Simulation summary

r²SCAN gives Co2FeMn (P4mm, no. 99) (ε_[100] = -0.5%, uniaxial) a magnetic moment per atom of 2.3 Bohr magnetons per atom.
GGA-PBE predicts that cubic perovskite CaNbO3 (Pm-3m, no. 221) has a polycrystalline Poisson's ratio ν (Hill average) of 0.333, a longitudinal sound speed in the polycrystalline material of 7.648 km s⁻¹, a polycrystalline transverse sound velocity of 3.827 km s⁻¹ and a Debye temperature Θ_D from the average sound velocity of 542.9 K.
LDA gives AlAsInP (R3m, no. 160) ((0001) biaxial strain, ε = -1.5%) an electron effective mass of 0.07 m_0.
PBE0@PBE predicts that BeCd2HgTe4 (Pm, no. 6) ((010) biaxial strain, ε = -0.75%) has a computed band gap E_g of 2.0 eV.
PBE0@PBE gives AlGaIn2N4 (I-4, no. 82) ((001) biaxial strain, ε = +1.5%) a computed smallest direct gap of 2.507 eV.
PBE+rVV10L predicts that S4WZr (P-6m2, no. 187) (cell parameters taken from WMoS4) (remark: doubtful) has a density of states within about 0.2 eV of the Fermi energy of 0.178 states/eV per atom.
GGA-PBE predicts that Ti10NiAl4Sb (I422) has an atomic volume of 17 Å³ per atom.
PBE+U gives C2MnO6Rb2 (Fdd2, no. 43) a lattice constant a of 12.42 Å, a lattice parameter b of 17.85 Å and a c-axis length of 7.019 Å.
GGA-PBEsol gives NbPS10Ta2 (Pmm2, no. 25) (pressure: 1 GPa) (remark: doubtful: the cell's symmetry or starting geometry may have kept it from a lower structure) a longest Ta–X distance (X = first-shell neighbor) of 2.654 Å and a relative volume change of -1.395 %.
GGA-PBEsol predicts that AsGa2In2P3 (Pm, no. 6) has a density ρ of 4.769 g cm⁻³, a mean nearest-neighbor separation of 2.429 Å, a lattice constant a of 6.988 Å, a lattice parameter b of 4.033 Å, a c-axis length of 7.030 Å and a cell angle beta (conventional cell) of 109.3 °.
GGA-PBEsol gives CaFe4Ti (F-43m, no. 216) (cell parameters taken from CaZrFe4) (remark: doubtful) a density of states within about 0.2 eV of the Fermi energy of 0.759 states/eV per atom, a spin polarisation of the electronic states near the Fermi level of 24.44 % and a highest spin moment of any atom of 1.851 μ_B.
MACE-MPA-0 (machine-learned potential) gives CeH6La (R-3m, no. 166) ((11-20) plane strained biaxially by +3%, remaining dimensions unchanged) an elastic strain energy of 10.61 meV per atom and a mean in-plane stress σ_∥ (positive = tensile) of 5.135 GPa.
r²SCAN predicts that B1 indium(III) nitride has a polycrystalline Poisson's ratio ν (Hill average) of 0.254, a longitudinal sound speed in the polycrystalline material of 6.263 km s⁻¹, a polycrystalline transverse sound velocity of 3.595 km s⁻¹ and a Debye temperature Θ_D from the average sound velocity of 509.9 K. In experiments on InN (P63mc), the Debye temperature is 660 K (calorimetric, fit over narrow temperature range, heat capacity Debye fit).
GGA-PBE predicts that HfMoN2 (P-6m2, no. 187) (pressure: 12 GPa) has a lowest q = 0 optical phonon frequency ν_opt (minus sign if imaginary) of 155.3 cm-1.
LDA predicts that rock-salt tantalum monocarbide has a DOS at E_F of 0.318 states/eV per atom and a Fermi-surface average of v_F of 9.664 10⁵ m/s.
GGA-PBEsol predicts that Ir6Si2Ti (P-6, no. 174) (pressure: 9 GPa) has a density of states within about 0.2 eV of the Fermi energy of 0.822 states/eV per atom.